rutile tin dioxide, O_i, charge +1, spin 1/2, about C1 symmetry, nucleus: O with 1 O at 1.31 Å and 2 Sn at 2.09 to 2.34 Å, part of the defect and with the most spin, mean of 2 alike / HSE06 hybrid DFT / isotropic ¹⁷O hyperfine constant A_iso -43.2 MHz / uniaxial hyperfine constant b of the oxygen-17 nucleus (A∥ = a + 2b) -84.2 MHz / spin-up minus spin-down electron count in the atom's Voronoi cell 0.466 electrons / site-projected net spin of s character (PAW sphere) 0.008 electrons / PAW-sphere p spin population of the atom 0.393 electrons
non-crystalline InGaZnO4, O atom (bonded to 2 Ga and 1 Zn; 2.97 Å from the defect) at an O vacancy holding two H (charge +2; as one H on metal and a hydroxyl; the missing O was bonded to 2 In, 1 Ga and 1 Zn; nearest metals In at 2.0 Å, Zn at 2.1 Å, Ga at 2.3 Å, In at 2.8 Å and Zn at 3.2 Å) / HSE06 on r2SCAN geometries (remark: such values missed their lab check; a learned potential made the glass) / electric quadrupole coupling constant C_Q of the O-17 nucleus 4.21 MHz
HfCl2I → HfCl2 + I (gas phase) / r2SCAN-D4//ωB97X-D3(BJ) (remark: not checked against measurements; includes a large, rough spin-orbit shift) / ΔE_diss(0 K) 3.88 eV
monolayer MoS2, with one top S in 16 missing, etch step NF3(g) → F (on 2 Mo) + NF2 (near the surface, with no covalent bond to it) (NF3 breaking its N-F bond), periodic slab with a lateral area of 1.40 nm² / transition-state theory on rev-vdW-DF2//r2SCAN+rVV10 (remark: not checked against measurements; the path was followed in a higher electronic state) / log base 10 of the number of barrier crossings per second per open site from the gas at 25 °C and 1 Torr 2.3 / log base 10 of the number of barrier crossings per second per open site from the gas at 250 °C and 1 Torr 2.5 / log base 10 of the number of barrier crossings per second per open site from the gas at 600 °C and 1 Torr 2.8 / decadic logarithm of the barrier-crossing rate constant in s⁻¹ from the adsorbed state at 25 °C 9.9 / decadic logarithm of the barrier-crossing rate constant in s⁻¹ from the adsorbed state at 250 °C 10.9
the seventh intermediate in the aqueous cleavage of the Si-N bond of Si(NH2)2F-NHSiH3 (a cluster model of silicon nitride) by water (helped by H3PO4), 3 further explicit waters, etchant at 1 mol/L, associative path; at this point: adduct / ωB97M-V/SMD//B3LYP-D4 / WBI of the Si–N bond to the leaving group 0.45 / partial charge on the central Si from IAO population analysis 1.81 e / IAO-derived partial atomic charge on the N being displaced -0.93 e
RuCpEt(CO)2 adsorbed on amorphous Al2O3 with 7.2 OH per nm², undissociated, 0.90 molecules/nm² / ωB97M-V//r2SCAN+rVV10 (remark: not checked against measurements; one small patch, and a learned potential made the glass; the surface is metastable, as it has a lower form) / E_ads (negative for stable adsorption) -1.03 eV
Ta2AlC (space group P63/mmc), neutral Ta vacancy, removed Ta referred to the pure element / RPBE on rescaled r2SCAN geometries (remark: not checked against measurements) / ΔEf 3.09 eV
reaction Ru(PhEt)* + O* → Ru(cyclo[C(CHCH3)CHCHCHCHCH])* + OH* on Ru(0001), PhEt: ethylbenzene / RPBE//rev-vdW-DF2 (remark: the barrier may be too low, as DFT didn't follow the whole path) / ΔE‡ from the separately adsorbed reactants 1.40 eV
zincblende boron phosphide, C_P, defects of charge -1 at 1 × 10²⁰ cm⁻³, no scattering by free electrons or holes / r2SCAN + T-matrix and Boltzmann transport (remark: this method missed its lab check on dopants that give free carriers) / mean inverse phonon lifetime at 1.5 THz from the defect mass difference alone 0.013 ns⁻¹ / mean inverse phonon lifetime at 2 THz from the defect mass difference alone 0.040 ns⁻¹ / mean inverse phonon lifetime at 3 THz from the defect mass difference alone 0.20 ns⁻¹ / mean inverse phonon lifetime at 4 THz from the defect mass difference alone 0.64 ns⁻¹ / mean inverse phonon lifetime at 6 THz from the defect mass difference alone 3.6 ns⁻¹ / mean inverse phonon lifetime at 8 THz from the defect mass difference alone 16 ns⁻¹
the second intermediate in the aqueous cleavage of the Si-N bond of Si(NH2)F2-N(SiH3)2 (a cluster model of silicon nitride) by F⁻, 3 further explicit waters, etchant at 1 mol/L, associative path; at this point: adduct / ωB97M-V/SMD//B3LYP-D4 / WBI of the Si–N bond to the leaving group 0.58 / partial charge on the central Si from IAO population analysis 1.88 e / IAO-derived partial atomic charge on the N being displaced -1.33 e / Wiberg bond order of the new Si–O bond 0.59
amorphous HfO2 with 6.7 OH per nm², reaction O-H* + BCl3 → O-BCl2* + HCl, 1.19 nm² cell, gas at 10 Pa / transition-state theory on ωB97M-V//r2SCAN+rVV10 (remark: r2SCAN+rVV10 missed its lab check on sticking probabilities; includes a surface proton's move; one patch of a glass that a learned potential made; the adsorbed product is no minimum; the products lie above the transition state; the saddle covers only an earlier part of the step; with estimated vibrations) / log10(net TOF / s⁻¹) at 150 °C, without competing reactions 3.7 / log10(net TOF / s⁻¹) at 250 °C, without competing reactions 4.3 / log10(net TOF / s⁻¹) at 350 °C, without competing reactions 4.3 / log10(net TOF / s⁻¹) at 450 °C, without competing reactions 4.3
reaction Mo(acac)2* + O* → Mo(acac)* + CH3C(O)2CHC(CH3)O* on Mo(321), acac: acetylacetonate / harmonic transition-state theory on RPBE//rev-vdW-DF2 (remark: a much lower path may exist; only an estimate, as no saddle converged) / log₁₀(k1/s⁻¹), forward step, per site with θ = 1 for each adsorbed reactant, T = 200 °C -8.2 / log₁₀(k1/s⁻¹), forward step, per site with θ = 1 for each adsorbed reactant, T = 300 °C -4.3 / log₁₀(k1/s⁻¹), forward step, per site with θ = 1 for each adsorbed reactant, T = 400 °C -1.6 / common logarithm of the rate constant of the back reaction in s⁻¹ per site, at 300 °C and unit coverages -4.8
elementary step Ir(cyclo[C(CHCH3)CHCHCHCH])(ads) → Ir(ads) + cyclo[C(CHCH3)CHCHCHCH](ads) on the Ir(111) surface / rev-vdW-DF2 (remark: this method puts whole depositions too far uphill) / energy change of the surface reaction, each species adsorbed on its own -0.03 eV
glassy ZrO2, one Ne atom, saddle-point configuration at one amorphous cell's Zr5O5 ring bottleneck, nearest atom 1.61 Å from the center in the gas-free matrix, minimum penetrant–matrix distance Ne–O 2.12 Å / r2SCAN+rVV10 (remark: a learned potential made the glass; bonds of the glass change) / net charge on the Ne atom by Bader partitioning -0.06 e / max. atomic displ. (host atoms) 0.81 angstrom / host strain energy 1.57 eV
rhombohedral yttrium oxyfluoride, Si_i / r2SCAN with HSE06 band edges (remark: a lower state may be missing) / zero-phonon line for hole capture in charge state -2 4.75 eV / relaxation energy for hole capture in charge state -2 0.98 eV / mean phonon energy Eph for capture of a hole by the -2 charge state 54 meV / Huang–Rhys factor S (lower bound, hole capture, q = -2) 18.2 / classical activation energy for non-radiative capture of a hole by the defect with charge -2 3.65 eV / emission bandwidth at room temperature for hole capture by a center of charge -2 0.61 eV
gaseous Ga(CH2SiMe3)Cl2⁺, doublet, cation of: dichloro(trimethylsilylmethyl)gallium / ωB97X-D3(BJ) / r(Ga-C) (center to ligand) 2.156 angstrom / r(Ga-Cl) (center to ligand) 2.088 angstrom / smallest angle subtended at gallium by its carbon and chlorine neighbours 107 degrees / widest C–Ga–Cl angle 108 degrees / θ(Cl–Ga–Cl) 134 degrees
one Pt atom on free-standing monolayer h-BN with a single B vacancy, at 4% biaxial tension / rev-vdW-DF2 on r2SCAN+rVV10 geometries (remark: not checked against measurements; leaving the opening costs more) / penetration barrier through the sheet from the landing site 0.78 eV
anatase titanium dioxide, Cu_Ti / r2SCAN with HSE06 band edges (remark: less sure for a partly filled d or f shell; the host's gap is unsure; this method missed its lab check) / (+3/+2) triple donor level above the valence band 0.56 eV / (+3/+2) triple donor level below the conduction band 3.08 eV / (−1/−2) double acceptor level above the valence band 1.98 eV / (−1/−2) double acceptor level below the conduction band 1.65 eV
Hf0.5Zr0.5O2:Si (Pca2₁, Si on 6.25% of cation sites), epitaxial constraint: polar phase (001), biaxial strain -1%, orientation of lowest energy for this phase, 1 SQS, Hf15Zr15Si2O64 / r2SCAN+rVV10 / crystal volume per cation-sublattice site 32.87 Å3 / σ∥ (mean in-plane stress, tensile positive) -4.0 GPa
octafluorocyclobutane adsorbed on Si(110), with one H on each top Si atom, undissociated, 0.80 molecules/nm² / rev-vdW-DF2//r2SCAN+rVV10 (remark: not checked against measurements) / E_ads (negative for stable adsorption) -0.24 eV
free-standing 2H-MoTe2 monolayer with an N interstitial inside the layer / HSE06 hybrid DFT (remark: the same atoms are lower as another defect; such sites, shapes and spins missed their lab check) / nearest-neighbour N–Mo distance in charge state -1 2.05 angstrom / Bader net charge on nitrogen in charge state -1 -1.15 e / nearest-neighbour N–Mo distance in charge state -2 1.93 angstrom / Bader net charge on nitrogen in charge state -2 -1.17 e
4H-silicon carbide (space group P6_3mc, hexagonal), Cl_C-N_i, 4H, q = -1, Cs symmetry / PBEsol at r2SCAN's lattice (remark: further local modes may be missing) / shortest N–Si bond length at the defect 1.771 angstrom
clean Cu(111) vs. SiOCH modelled as methylated a-SiO2 with 2.8 Si-CH3/nm² and 1.4 OH/nm², initial uptake of (diisopropylamino)silane after the inhibitor butanethiol (100 Pa; a layer with a one-molecule gap in each cell wherever it stays), precursor gas at 10 Pa / transition-state theory on r2SCAN+rVV10 (no better than guessing on published processes) (remark: this method missed its lab check on sticking probabilities; first steps on ideal surfaces, not a film's selectivity; one patch of a glass that a learned potential made; the slab may have a lower form; this approach missed its lab check on selectivity; uptake on Cu(111) may be too high) / log10 uptake rate on Cu(111) minus log10 uptake rate on SiOCH at 150 °C -16.3 / log10 uptake rate on Cu(111) minus log10 uptake rate on SiOCH at 250 °C -12.9
the gas-phase dissociative ionization e⁻ + TeH(SiMe3) → Te(SiMe3)⁺ + H + 2 e⁻ / PBE0-D3(BJ)//ωB97X-D3(BJ) (remark: not checked against measurements) / thermodynamic energy threshold E_thr at 0 K 10.56 eV
Ga vacancy near the pseudomorphic Al0.5Ga0.5N/GaN(0001) interface, GaN (000-1) N-face against Al0.5Ga0.5N, interface 2, 6.0 Å into Al0.5Ga0.5N, site bonded to 4 N / HISS (remark: one site in one model; a nearby site is lower; a lower state of another sort isn't counted; the same calculation in HSE06 missed its lab check) / (-2/-3) charge transition level above the VBM of GaN 2.43 eV
a free-standing (011) film of 7 cation layers cut from polar orthorhombic (Pca21) Hf0.5Zr0.5O2, polar axis c, Hf and Zr in alternate planes, bare / HSE06 on r2SCAN+rVV10 geometries (remark: not checked against measurements; it may have no barrier to the lower form; only metastable) / vacuum level on the side the polarization points toward minus that on the opposite side -1.97 eV
amorphous In2O3, In atom (bonded to 5 O at 2.04 to 2.35 Å), defect-free, quenched sample 1 / LAK on r2SCAN geometries (remark: such values missed their lab check, which had only other elements; a learned potential made the glass) / QCC C_Q for In-115 302 MHz
neutral I atom interacting with a neutral Pt atom in vacuum, collision: head-on, energy: CM frame, electronic state: lowest found / scalar-relativistic r2SCAN (remark: not checked against measurements; lacks spin-orbit coupling, which matters here) / distance of closest approach at 1 eV 1.925 angstrom / distance of closest approach at 3 eV 1.860 angstrom / distance of closest approach at 10 eV 1.715 angstrom / distance of closest approach at 30 eV 1.522 angstrom / distance of closest approach at 100 eV 1.268 angstrom
the gas-phase dissociative electron attachment e⁻ + GaH2Cl → GaHCl⁻ + H / ωB97M-V//ωB97X-D3(BJ) (remark: not checked against measurements) / thermodynamic energy threshold E_thr at 0 K 1.31 eV
tetragonal (P42/nmc) HfO2 with Al on 6.25% of the cation sites and P on 6.25% of the cation sites, stress-free, one quasi-random Hf28Al2P2O64 cell / DFT-LDA (remark: not checked against measurements; the tetragonal cell is distorted, and is tetragonal only on average) / one third of the trace of the optical dielectric tensor 4.92
gaseous Al(allyl)Me2, name: (allyl)dimethylaluminium / ωB97X-D3(BJ) / shortest central atom–ligand distance d(Al–C) 1.955 angstrom / maximum centre-to-ligand Al–C distance 2.600 angstrom / θ(C–Al–C) 123 degrees / smallest C-Al-allyl angle 113 degrees / largest C-Al-allyl angle 116 degrees
wurtzite Al0.75Sc0.25N alloyed with B at 12.5% of the cation sites, stress-free, single Al30Sc12B6N48 special quasirandom structure, collective polarization reversal through the hexagonal-BN-like intermediate / DFT (PBEsol) (remark: not checked against measurements) / ferroelectric switching barrier 151.4 meV per formula unit / ΔE between final and initial polarization states, E_final − E_initial, with dopants kept on their original sites 12.0 meV per formula unit